LiBaP in P63/mmc; r2SCAN+rVV10; formation energy: -1.12 eV/atom
Ba2SrTe3 in P-3m1; r2SCAN+rVV10; formation energy: -2.08 eV/atom
Sn2O3 in C2/m; r2SCAN+rVV10; formation energy: -1.64 eV/atom
HfS2 in P21/m; r2SCAN meta-GGA; formation energy: -1.73 eV/atom
CuScSe2 in C2/m; r2SCAN meta-GGA; formation energy: -1.29 eV/atom
cubic antiperovskite Ba3SnO; r2SCAN+rVV10; formation energy: -1.67 eV/atom
Ag2CuPO4 in P1; r2SCAN meta-GGA; formation energy: -1.25 eV/atom
CaPtIrO6 in P-31c; r2SCAN meta-GGA; formation energy: -1.31 eV/atom
FeGaF6 in R-3; r2SCAN+U; formation energy: -2.77 eV/atom
NaCdPO4 in Pnma; r2SCAN meta-GGA; formation energy: -2.21 eV/atom
Sr4Mn3O8Cl2 in I4/mmm; r2SCAN+U; formation energy: -2.64 eV/atom
K5Na(S2O6)2Cl2 in P4/mnc; r2SCAN meta-GGA; formation energy: -1.85 eV/atom
Ti3Se2 in I4/mmm; r2SCAN+rVV10; formation energy: -1.06 eV/atom
Sr4(CN2)N2 in Pnma; r2SCAN meta-GGA; formation energy: -0.84 eV/atom
V4SiSe4S4 in F-43m; r2SCAN meta-GGA; formation energy: -0.99 eV/atom
PtSe in P42/mmc; r2SCAN meta-GGA; formation energy: -0.38 eV/atom